Calculated properties

At the DFT-HSE06 level, Er2RuAu3Sn2 (P-4m2, No. 115) (remark: doubtful: the cell and its end members may not have kept one structure) shows an ErAu2Sn–ErRu2Sn mixing energy (Fm-3m endmembers as reference) of 84.45 meV/atom.